Computed values

We ran r2SCAN+rVV10 on a (11-1) slab of Ga2 Li2 S3 Te1 (C2, monoclinic) and found that its E_surf is 0.6 J/m2. We ran HSE on Mg2In2Se4S (P-3m1) and found that its E_form is -1.0 eV atom⁻¹. We ran r²SCAN on a (210) slab of Ge1 Nb1 Pd1 (Pnma, orthorhombic) and found that its electron work function is 4.6 eV. We ran r²SCAN on the (01-12) surface of Ca3IrO6 (R-3) and found that its H2 adsorption energy ΔE_ads in the molecular state from r2SCAN is -0.22 eV. When Mg2 S1 Se1 (I-42d, tetragonal) is calculated with HSE, the calculated bandgap is 4.0 eV. When Ni7 O48 Sn1 Ta16 (P-1, triclinic) is calculated with r2SCAN+U, the rigidity modulus is 88 GPa and the E is 228 GPa. When Bi1 O6 Ti2 (P-31m, trigonal) is calculated with r²SCAN, the calculated density is 6.23 g/cm³, the E_compound − E_competing phases is 31 meV atom⁻¹ and the atomization energy per atom is 5.76 eV atom⁻¹. We ran r²SCAN on a (010) slab of P4 Sr3 (Fdd2, orthorhombic) and found that its ionization potential is 3.4 eV. We ran RPA, on RPBE's structures on a (0001) slab of Ga1 Hf1 Ni1 (P-62m, hexagonal) and found that its E_ads^RPA(CO) is -2.83 eV. When Nb3 Ta2 (I4/mmm, tetragonal) (slab: large) is calculated with RPBE, the ΔE_H (RPBE) is -0.858 eV, the CO adsorption energy (RPBE) is -2.22 eV and the energy of adsorption of H minus that of CO using the Hammer–Hansen–Nørskov revised PBE (RPBE) functional is 1.37 eV. We ran r²SCAN on Ac2 Bi1 O2 (I4/mmm, tetragonal) and found that its total magnetic moment per atom is 0.0 Bohr magnetons per atom. When a Ni interstitial defect (Ni_i) in Ag2 Ge1 Mg1 Se4 (I-4, tetragonal) is calculated with the study of a defect in HSE06 (with r2SCAN+rVV10's lattice and size correction), the HSE06 donor ionization energy is 0.35 eV and the ionisation energy of the defect's deepest level with respect to the nearer band edge (HSE06) is 0.35 eV. When Li2 Ni1 O8 Sn3 (R-3m, rhombohedral) is calculated with r2SCAN+U, the maximum local moment m_max is 1.70 μ_B, the μ0M is 0.00 T and the E(lowest non-FM order) − E(FM) is -5 meV per magnetic atom. When Ba1 Bi2 Zn1 (I4/mmm, tetragonal) is calculated with r2SCAN+rVV10, the rigidity modulus is 23 GPa and the E is 57 GPa. When Ir2 Mn1 (I4_1/amd, tetragonal) is calculated with r²SCAN, the volume per atom is 14 Å³ per atom. When half-Heusler YNiBi is calculated with HSE, the calculated min. direct gap is 1.19 eV. We ran r²SCAN on the (201) surface of Hf5ZrN5 (C2/m) and found that its electron work function is 2.7 eV. When Al1 Cr1 O3 (R-3, rhombohedral) is calculated with r²SCAN, the calculated density is 4.64 g/cm³, the E_compound − E_competing phases is 17 meV atom⁻¹ and the atomization energy per atom is 5.98 eV atom⁻¹. When Ti4TaN4 (I4/m) is calculated with r²SCAN, the rigidity modulus is 160 GPa and the E is 401 GPa. We ran HSE on LaScTe3 (Pnma) and found that its total magnetic moment per atom is 0.0 Bohr magnetons per atom. We ran r²SCAN on a neutral C vacancy (VC) in C3 Nb1 Ta2 (P-3m1, trigonal) (in the carbon-rich limit) and found that its formation energy E_f is 0.4 eV. When triclinic Gd2Si2O7 is calculated with r²SCAN, the B0 is 136 GPa. We ran r²SCAN on BaWN3 (P21/c) and found that its volume per atom is 17 Å³ per atom. When S1 Sc3 Se3 (I4_132, cubic) is calculated with r²SCAN, the calculated density is 4.35 g/cm³, the E_compound − E_competing phases is 28 meV atom⁻¹, the atomization energy per atom is 5.23 eV atom⁻¹ and the N(EF) is 0.42 per eV per atom. When Hf1 O4 Sn1 (Cmmm, orthorhombic) is calculated with r2SCAN+rVV10, the elongation of the equilibrium morphology is 1.16, the equilibrium morphology flatness is 1.1, the Wulff area ratio A_{hkl}/A_total for the dominant form is 36 %, the weighted surface energy γ̄ (Wulff shape) is 1.72 J/m2, the formation energy E_f of 5 nm NPs is -2.707 eV atom⁻¹ and the Wadell sphericity of the Wulff polyhedron is 0.94. We ran r²SCAN on Zr2AlN MAX phase and found that its volume per atom is 16 Å³ per atom. We ran r²SCAN on Ba1 Fe1 Sm2 Te5 (I4/mcm, tetragonal) (remark: 4f moments left out) and found that its maximum local moment m_max is 3.24 μ_B, its μ0M is 0.00 T and its E(lowest non-FM order) − E(FM) is -15 meV per magnetic atom. When the (10-10) surface of V2GaC (P63/mmc) is calculated with RPBE, the CO adsorption energy (RPBE) is -1.19 eV. When GaAl2P3 (Cc) is calculated with r²SCAN, the high-frequency dielectric constant ε∞ (r2SCAN) is 7.96. When the (101) surface of Ra2CuScO4 (P4/mmm) is calculated with r²SCAN, the E_surf is 0.9 J/m2. When a (0001) slab of In1 Sb2 Se4 (R-3m, rhombohedral) is calculated with RPBE, the CO adsorption energy (RPBE) is -0.01 eV. When Ga1 Na3 P4 Sr3 (P6_3mc, hexagonal) is calculated with r²SCAN, the total magnetic moment per atom is 0.0 Bohr magnetons per atom.